1. Hf2TiAl in Fm-3m: GGA-PBEsol lowest ω_opt(Γ) (< 0 if imaginary) 107.8 cm-1
2. Sb2Se2Te in R-3m, -3% [11-20] uniaxial strain, lateral dimensions fixed: PET-OMat-S+D3(BJ) (machine-learned potential) lowest ω_opt(Γ) (< 0 if imaginary) 59.10 cm-1
3. Cd2HfSnO6 in R3, (0001)-plane biaxial strain: +3%, cell clamped out of plane: r²SCAN lowest ω_opt(Γ) (< 0 if imaginary) 72.97 cm-1, direction-averaged optical dielectric constant 4.634, isotropically averaged refractive index n(λ → ∞) 2.153, optical anisotropy Δn (n_e − n_o) -0.080
4. SnGe2STe2 in P3m1, pressurized to 4 GPa: r²SCAN lowest ω_opt(Γ) (< 0 if imaginary) 63.87 cm-1, directionally averaged lattice thermal conductivity κ_L at 300 K 2.301 W m-1 K-1, lattice thermal conductivity κ_⊥ (normal to c) at 300 K 2.551 W m-1 K-1, lattice thermal conductivity parallel to c (300 K) 1.800 W m-1 K-1, lattice thermal conductivity (κ_xx + κ_yy + κ_zz)/3 at 300 K with one isotope per element 2.332 W m-1 K-1
5. HgZnS2 in Pna2_1: Stillinger-Weber (force field) lowest ω_opt(Γ) (< 0 if imaginary) 56.84 cm-1
6. Pb3HgSTe3 in R3m: GGA-PBEsol lowest ω_opt(Γ) (< 0 if imaginary) 37.72 cm-1
7. AtI3 in Cmc2_1: r2SCAN+D3(BJ) lowest ω_opt(Γ) (< 0 if imaginary) 18.95 cm-1
8. CdZn7S5Se3 in P3m1: PET-OMat-S (machine-learned potential) lowest ω_opt(Γ) (< 0 if imaginary) 26.56 cm-1
9. PbSn2Se2Te in P3m1: PET-OMAD-S (machine-learned potential) lowest ω_opt(Γ) (< 0 if imaginary) 32.30 cm-1
10. HgSnSTe in C2/m: SevenNet-l3i5 (machine-learned potential) lowest ω_opt(Γ) (< 0 if imaginary) -65.50 cm-1
11. Pb4SSe2Te in P4/mmm, (001)-plane biaxial strain: +1%, cell clamped out of plane: DFT-LDA lowest ω_opt(Γ) (< 0 if imaginary) -63.84 cm-1
12. BiSbO3 in Pna2_1, uniaxial strain ε = -3% along [100]: r²SCAN lowest ω_opt(Γ) (< 0 if imaginary) 33.18 cm-1, direction-averaged optical dielectric constant 4.948, isotropically averaged refractive index n(λ → ∞) 2.224
13. Mo2Ru3Ni in P-6m2: SevenNet-l3i5 (machine-learned potential) lowest ω_opt(Γ) (< 0 if imaginary) 40.48 cm-1
14. SrW2O6 in C2/m, -0.5% isotropic strain within the (001) plane: GGA-PBEsol lowest ω_opt(Γ) (< 0 if imaginary) 110.3 cm-1
15. Ca3Cu2Zn2P4 in P-3m1: GGA-PBEsol lowest ω_opt(Γ) (< 0 if imaginary) 59.65 cm-1
16. InGa2P3 in C2221: GGA-PBEsol lowest ω_opt(Γ) (< 0 if imaginary) 69.34 cm-1, directionally averaged lattice thermal conductivity κ_L at 300 K 39.55 W m-1 K-1, lattice thermal conductivity (κ_xx + κ_yy + κ_zz)/3 at 300 K with one isotope per element 40.77 W m-1 K-1